DFT results

Q: What does r²SCAN+rVV10 give for Pt2Al3 in P-3m1?
A: The lattice parameter along the a axis is 4.201 angstrom and the c-axis lattice parameter is 5.179 angstrom.
As measured, it has a = 4.209 Å (hexagonal).

Task: estimate the DFT-r2SCAN result for cubic Pd₃Pb in Pm3̄m.
Answer: lattice parameter along the a axis 4.071 angstrom
When it is measured, a = 4.024 Å (cubic (fcc)).